Simulation summary

alpha-Al2O3 (R-3c, rhombohedral), Sn_Al, charge 0, spin 1/2, about C3 symmetry, nucleus: Al with 6 O at 1.85 to 2.01 Å, 4.94 Å from the atom with the most spin, mean of 3 alike by HSE06 (remark: this charge is never the stable one) => e²qQ/h of ²⁷Al 2.68 MHz, EFG asymmetry parameter η 0.42, Voronoi spin population of the atom 0.001 electrons
zinc-blende BP (F-43m, cubic), Sb_P, charge-neutral by HSE06 => on-site IFC of Sb (isotropic) 24.3 eV/Å²
Mg-Si co-doped wurtzite AlN with 16.7% Mg and 16.7% Si on the cation sites, single-domain (0001) epitaxial film, +3% biaxial strain, alloy modeled by one Al32Mg8Si8N48 SQS by LDA (remark: not checked against measurements) => piezoelectric stress constant e33 2.28 C/m², piezoelectric stress constant e31 -0.48 C/m², piezoelectric stress constant e15 -0.15 C/m², piezoelectric modulus e31,f of a laterally clamped film -1.48 C/m²
fragmentation of Cu(111)-bound BHOC(CF3)(CHC(CF3)(O)) into BH and hexafluoroacetylacetonate (hfac) adsorbates, hfac: hexafluoroacetylacetonate by optB88-vdW//rev-vdW-DF2 (remark: not checked against measurements) => reaction energy relative to isolated adsorbed species, without coadsorbate interactions 0.78 eV
W(110) (clean surface), reaction [C2H3O2]* + MoO2Cl2 → Cl* + [C2H3O2]MoO2Cl* at a full inhibitor layer of acetic acid (bound by AcOH → C2H3O2* + ½ H2; 7.4 per nm²), less one molecule per cell,, simulation cell cross-section 1.48 nm² by r²SCAN+rVV10 (remark: not checked against measurements; from a constrained structure, not a true saddle) => E_TS relative to the separated reactants -0.12 eV, E_a from the adsorbed state 1.48 eV
NbF5 + SiH3N(CH3)2 → Nb(N(CH3)2)F4 + SiH3F (ligand exchange, gas phase) by PW6B95-D3(BJ) on a saddle from the learned potential OrbMol-v2 (remark: not checked against measurements; DFT didn't confirm this saddle) => relative electronic energy ΔE of the singlet TS (separated reactants as zero) -27.4 kJ mol⁻¹
HfCl4/Pd(111), clean surface, associative (non-dissociative) adsorption at 0.95 nm⁻² by rev-vdW-DF2 => shortest adsorbate–surface Hf–Pd distance 2.80 Å
an isolated pair of neutral Cu and Ba atoms, lowest electronic state found, relative to the separate atoms by scalar-relativistic r²SCAN (remark: not checked against measurements) => interatomic potential at 0.3 Å 9643.1 eV, interatomic potential at 0.35 Å 6488.4 eV, interatomic potential at 0.4 Å 4547.4 eV, interatomic potential at 0.45 Å 3194.3 eV, interatomic potential at 0.5 Å 2283.9 eV, interatomic potential at 0.6 Å 1258.6 eV
reaction H2O* + O* → 2 OH* on Sc/Si-terminated ScSi(010) (axes c < a < b) by harmonic transition-state theory on RPBE//rev-vdW-DF2 => log10 of the reverse rate coefficient in s⁻¹ per surface site at 300 °C, for unit coverages of the reacting species 3.8
hydrogen interstitial (H_i) in the vicinity of the Al2O3–4H-SiC(0001) interface, 2.5 Å into the 4H-SiC from interface 1, the Si face, (0001), of 4H-SiC against Al2O3, bonded to 1 C + 1 Si at charge +1, bonded to 3 Si at charge -1, Fermi level at the VBM of 4H-SiC, against H2 molecules by HISS (remark: one site in one model; not checked against measurements) => E_form(q = 0) 3.15 eV, E_form(q = -1) 4.74 eV
gas-phase dissociative attachment (e + Ir(NH2)2 → NH2⁻ + Ir(NH2)) by ωB97M-V//ωB97X-D3(BJ) (remark: not checked against measurements) => thermochemical threshold at 0 K 2.92 eV
Rh (Fm-3m, cubic), isolated 0.94 nm thick (110) slab, 7-atomic-layer film with current flowing along [1-10] at 300 K by r2SCAN (remark: not checked against measurements; magnetic here, unlike the bulk, perhaps spuriously; functionals differ widely on its moments; another spin state competes) => Sharvin conductance per unit width with E_F shifted by -0.2 eV 20.0 G₀/nm, Sharvin conductance per unit width with E_F shifted by -0.1 eV 20.8 G₀/nm, Sharvin conductance per unit width with E_F shifted by +0.1 eV 21.5 G₀/nm, Sharvin conductance per unit width with E_F shifted by +0.2 eV 20.7 G₀/nm
N interstitial in a monoclinic ZrO2(010) stack sandwiched between TiN(001) electrodes, with 5.5 more O atoms per nm², at interface 1, 0.7 Å away from the last atomic plane of the electrode, 9.2×10¹³ cm⁻² by HSE06 (remark: one site in one model; includes a wider rearrangement of the stack; not checked against measurements) => defect formation energy at the electrode Fermi level, referenced to N2 molecules 1.08 eV
perovskite BaTiO3 with 7 Zr for Ti in 8 formula units, one quasi-random cell, stress-free, space group P1 by r²SCAN+rVV10 (remark: not checked against measurements; its symmetry isn't settled) => Zr-site ECoN 6, maximum deviation of zirconium from its ideal crystallographic position 0.04 Å, average Ti bond length 2.004 Å, shortest Ti bond length 1.958 Å, Ti-site ECoN 5.9, maximum deviation of titanium from its ideal crystallographic position 0.07 Å
elementary step *Al(CH3CH(CH2)CH3)2Cl → *Al(CH3CH(CH2)CH3)Cl + *CH3CH(CH2)CH3 over the Al–Ir-terminated IrAl (110) facet by rev-vdW-DF2 (remark: this method missed its lab check) => apparent activation energy relative to the gas-phase reactant -1.67 eV
Ru(0001) with adsorbed cyclo-C(CHC)CHCHCHCH by rev-vdW-DF2 => shortest C-Ru distance (adsorbate C, surface Ru) 2.01 Å, largest C-C bond length inside the adsorbate 1.48 Å